First-principles data

Ga3AlB2N6 (Cm), at 2.5 GPa | r²SCAN | longest Al bond length in the first coordination shell: 1.884 Å | volume change: -1.067 %